First-principles data

* ordered Rb0.5K0.5WO3 (No. 225): PET-OMAD-S (machine-learned potential) (remark: doubtful: the cell and its end members may not have kept one structure) energy of mixing from KWO3 and RbWO3 in the Pm-3m structure 1.667 meV/atom